First-principles data

compound & system & theory & remark & result \\
\hline
InGaZnO4:W (R3m) at a doping concentration of 4.9×10²⁰ cm⁻³ (4% of In replaced) & crystal with Ga and Zn in separate layers, periodic array of neutral dopants, at the undoped r2SCAN lattice, site symmetry 3m, no spin-orbit coupling & LAK on r2SCAN geometries & the same calculation in HSE06 missed its lab check; the band is ill-defined, so it's taken as rigid; dopant states pin the Fermi level, so the carrier count is an estimate & EF − EV 2.570 eV; shift of the absorption edge to higher energy 0.595 eV \\
In2O3 (Ia-3) doped with selenium to 9.5×10²⁰ cm⁻³ (3.12% of the indium sites) & periodic array of neutral dopants, site beside 6 O, at the undoped r2SCAN lattice, site symmetry 1, no spin-orbit coupling & TASK on r2SCAN geometries & the same calculation in HSE06 missed its lab check; another form is close in energy, and other methods may prefer it & EF − EV 3.756 eV; shift of the absorption edge to higher energy 1.101 eV; m*_opt (electrons) 0.418 m₀; unscreened plasma frequency 1.77 eV \\
MgZnO2 (space group 26, Pmc2₁) with an Sb concentration of 6.6×10²⁰ cm⁻³ on Mg sites (3.12% of them) & ordered alloy, periodic array of neutral dopants, at the undoped r2SCAN lattice, no spin-orbit coupling & LAK on r2SCAN geometries & the same calculation in HSE06 missed its lab check & EF − EV 3.597 eV; shift of the absorption edge to higher energy 0.748 eV; m*_opt (electrons) 0.516 m₀; unscreened plasma frequency 1.33 eV \\
Zn2SnO4 (P4122), with 3.12% of O replaced by Cl (1.5 × 10^21 cm^-3) & periodic array of neutral dopants, site beside 3 Zn and 1 Sn, at the undoped r2SCAN lattice, site symmetry 1, no spin-orbit coupling & LAK on r2SCAN geometries & the same calculation in HSE06 missed its lab check & EF − EV 3.666 eV; shift of the absorption edge to higher energy 1.398 eV; m*_opt (electrons) 0.474 m₀; unscreened plasma frequency 2.12 eV \\
hexagonal wurtzite CdS (P6₃mc) containing 5.5×10²⁰ Al per cm³ on Cd sites, 2.78% of them & periodic array of neutral dopants, at the undoped r2SCAN+rVV10 lattice, no spin-orbit coupling & LAK on r2SCAN geometries & the same calculation in HSE06 missed its lab check & EF − EV 2.860 eV; shift of the absorption edge to higher energy 0.997 eV; m*_opt (electrons) 0.386 m₀; unscreened plasma frequency 1.41 eV \\
β-Ga2O3 (C2/m) with P on 1.67% of the Ga sites (6.3×10²⁰ cm⁻³) & periodic array of neutral dopants, site beside 4 O, at the undoped r2SCAN lattice, site symmetry m, no spin-orbit coupling & r2SCAN meta-GGA & the same calculation in HSE06 missed its lab check & EF − EV 4.120 eV; shift of the absorption edge to higher energy 1.165 eV; m*_opt (electrons) 0.460 m₀; unscreened plasma frequency 1.95 eV \\
hydrogen-doped anatase TiO2 (I41/amd), 1.56% O-site substitution, 9.1×10²⁰ cm⁻³ & periodic array of neutral dopants, at the undoped r2SCAN lattice, no spin-orbit coupling & LAK on r2SCAN geometries & the same calculation in HSE06 missed its lab check & EF − EV 3.121 eV; m*_opt (electrons) 0.973 m₀; unscreened plasma frequency 1.14 eV \\
Fd-3m diamond containing 2.8×10²¹ cm⁻³ of substitutional As (1.56% of all C sites) & periodic array of neutral dopants, at the undoped r2SCAN lattice, no spin-orbit coupling & TASK on r2SCAN geometries & the same calculation in HSE06 missed its lab check; the Fermi level is uncertain & EF − EV 4.518 eV \\
β-Ga2O3 (C2/m) with Ta on 4.17% of the Ga sites (1.6×10²¹ cm⁻³) & periodic array of neutral dopants, site beside 6 O, at the undoped r2SCAN lattice, site symmetry m, no spin-orbit coupling & LAK on r2SCAN geometries & the same calculation in HSE06 missed its lab check & EF − EV 4.660 eV; shift of the absorption edge to higher energy 1.428 eV; m*_opt (electrons) 0.502 m₀; unscreened plasma frequency 2.09 eV \\
Te-substituted AlSb (F-43m, 3.12% Te occupancy on the Sb site, 5.4×10²⁰ cm⁻³) & periodic array of neutral dopants, at the undoped r2SCAN+rVV10 lattice, no spin-orbit coupling & TASK on r2SCAN geometries & the same calculation in HSE06 missed its lab check; the sampled k-points may miss some valleys & EF − EV 2.252 eV; m*_opt (electrons) 0.408 m₀; unscreened plasma frequency 1.34 eV \\
AlN (P63mc) at a doping level of 3.0×10²¹ cm⁻³ (6.25% substitution of N by O) & periodic array of neutral dopants, at the undoped r2SCAN lattice, no spin-orbit coupling & r2SCAN meta-GGA & the same calculation in HSE06 missed its lab check; the Fermi level is uncertain; the sampled k-points may miss some valleys & EF − EV 5.822 eV; shift of the absorption edge to higher energy 1.063 eV \\
Si-substituted InSb (F-43m, 3.12% Si occupancy on the In site, 4.5×10²⁰ cm⁻³) & periodic array of neutral dopants, at the undoped r2SCAN+rVV10 lattice, no spin-orbit coupling & r2SCAN meta-GGA & the same calculation in HSE06 missed its lab check; the Fermi level is uncertain; the doped cell's gap is inverted; the sampled k-points may miss some valleys & EF − EV 0.999 eV; shift of the absorption edge to higher energy 0.967 eV \\